formula  space group  case  functional  remark  result
an O vacancy near the interface of amorphous SiO2 on amorphous InGaZnO4 (model 2)  -  6.6 Å into the amorphous InGaZnO4 from interface 1, total charge +2, reaction: H in the O vacancy + H on a nearby anion → the vacancy + H2  r²SCAN  one path at one site in one model; the end is hardly a minimum; not checked against measurements  reverse barrier 0.01 eV
Al3Os2  #139  Al excess of 0.2 at.%  PBEsol + dilute-defect thermodynamics  the same calculation in r2SCAN missed its lab check on diffusion in compounds; uses lower magnetic states in which it wasn't relaxed  effective Ea of diffusion by the Al vacancy mechanism at 300 °C, basal plane, sum of formation and migration energies 3.81 eV; apparent basal-plane diffusion activation energy at 300 °C, Al antisite–vacancy complex mechanism, formation plus migration 2.87 eV; apparent basal-plane diffusion activation energy at 300 °C, Os antisite–vacancy complex mechanism, formation plus migration 6.39 eV; in-plane (basal) effective diffusion activation energy for interstitial Al at 300 °C, sum of formation and migration energies 4.60 eV
am-Ga2O3  -  O atom (neighbours Ga at 1.93 Å (which has 5 O), Ga at 1.97 Å (4 O), Ga at 1.99 Å (5 O); 2.79 Å from the defect) at an O vacancy (charge +1; the missing O was bonded to 3 Ga; nearest metals Ga at 1.7 Å, Ga at 1.9 Å, Ga at 2.5 Å, Ga at 3.0 Å and Ga at 3.5 Å)  LAK on r²SCAN geometries  a learned potential made the glass; this form is never the stable one in HSE06  local s spin magnetization inside the PAW sphere 0.005 electrons; p-projected spin density integrated over the atomic PAW sphere 0.053 electrons
wurtzite-structure GaN containing 12.5 at.% lithium and 25 at.% silicon relative to total cations  -  cell and ions relaxed to zero stress, single Ga30Si12Li6N48 SQS cell  r²SCAN  not checked against measurements  static dielectric constant perpendicular to c at fixed strain 9.60; static dielectric constant along c at fixed strain 10.56
Cl-terminated Si(110)  -  reaction GeH4(g) + Cl* → H* + GeH3Cl(g) (exchange with a surface group; the two bonds swap partners) at a surface Si atom, surface supercell of 1.25 nm²  r²SCAN+rVV10  includes the strain of a crowded layer  difference in zero-point energy between the transition state and the adsorbed state 0.01 eV; ΔE_ZPE of the TS with respect to the separated reactants 0.03 eV; ΔZPE_ads before reaction 0.02 eV; ZPE contribution to the overall reaction energy, with reactants and products both at infinite separation 0.03 eV
indium gallium oxide (amorphous, 1 In per 2 Ga)  -  Ga atom (neighbours O at 1.79, 1.88 and 1.89 Å; nearest metal Ga at 2.73 Å; 2.04 Å from the defect) with the most spin in its sphere at an O vacancy (charge +1; the missing O was bonded to 3 Ga; nearest metals Ga at 1.8 Å, Ga at 2.0 Å, Ga at 2.2 Å, In at 3.3 Å and Ga at 3.4 Å)  LAK on r²SCAN geometries  a learned potential made the glass; this form is never the stable one in HSE06  local s spin magnetization inside the PAW sphere 0.086 electrons; p-projected spin density integrated over the atomic PAW sphere 0.099 electrons; local d spin magnetization in the PAW sphere 0.006 electrons
gas-phase dissociation SnH2(iPr)⁺ → SnH2⁺ (as loosely held pieces) + iPr  -  -  ωB97M-V//ωB97X-D3(BJ)  not checked against measurements  ΔE_diss(0 K) 2.20 eV
WBr⁻ formation by electron attachment to gas-phase WBr2 with loss of a neutral bromine atom  -  -  CCSD(T)//ωB97X-D3(BJ)  not checked against measurements; includes a large, rough spin-orbit shift; a ground state's spin is unsure  minimum energy thermochemically required for the reaction at 0 K 2.13 eV
rutile TiO2 with 1 Al for Ti and 1 Ta for Ti in 16 formula units  -  lowest arrangement found, stress-free, space group Fmmm, the ideal rutile cell's axes a ≤ b  r²SCAN+rVV10  not checked against measurements  a-axis lattice constant 4.581 Å; b-axis length 4.581 Å; lattice parameter c 2.951 Å; cell volume divided by the number of formula units 30.97 Å³; max(abs(α − 90°), abs(β − 90°), abs(γ − 90°)) 0.1 degrees
gas-phase dissociative ionization e⁻ + Ga(OEt)3 → Ga(OEt)2 + OEt⁺ (rearranged) + 2 e⁻  -  -  ωB97M-V//ωB97X-D3(BJ)  not checked against measurements  minimum energy thermochemically required for the reaction at 0 K 9.97 eV
molecule of O2 occupying an interstice of a low-density amorphous InGaZnO4 network (mass density 5.53 g/cm³)  -  site next to a void, relaxing at q = 0 to triplet O2 with one O–Zn bond of 2.28 Å and no metal bond on the other O  HISS  a learned potential made the glass; not checked against measurements, and a related check on crystals missed; one site in one model  correlation energy U including structural relaxation 0.86 eV
rock salt AlN with Mg on 25% of the cation sites and Hf on 25% of the cation sites  -  stress-free, one quasi-random Al24Mg12Hf12N48 cell  r²SCAN  the same calculation in r2SCAN+rVV10 missed its lab check  energy above the wurtzite phase 58.0 meV per formula unit
TaSi2  #180  Ta-site W at a (0001) planar stacking fault (SF), R = 1/6[2-1-10]  RPBE on r²SCAN geometries  not checked against measurements  ΔE_seg (site adjacent to the fault plane, nearest position, negative = segregation favored) 0.011 eV; minimum segregation energy among sites near the fault, negative if attractive -0.071 eV
α-AlF3  R-3c  W on Al's site, with the pure elements as reservoirs  HSE  a hybrid suits this metal reservoir poorly; not checked against measurements  formation energy in the -2 charge state with the Fermi level at the valence band maximum 26.92 eV
interstitial N at the coincidence interface of tetragonal MoSi2(110) with N-terminated wurtzite AlN(000-1)  -  A = 0.71 nm² per solute, coincidence lattice of 4:9 surface meshes, azimuthal rotation 0.1°, AlN strained by -2.8% and -3.1%  RPBE  not checked against measurements; an idealized interface, with no sites tried inside the AlN  segregation energy of the most favorable segregation site, with respect to an interstitial site in bulk MoSi2 (negative for binding) -3.45 eV
Ir(211) with adsorbed SiH3OC(CH3)(CHC(CH3)(O))  -  -  r²SCAN+rVV10//rev-vdW-DF2  the same calculation in rev-vdW-DF2 missed its lab check; a lower, chelated state may have been missed; some starts fell apart, so it may be short-lived  adsorption energy E_ads (negative = bound) -3.33 eV; formation energy with CH4(g), H2O(g), SiH4(g) and H2(g) as reference species 2.50 eV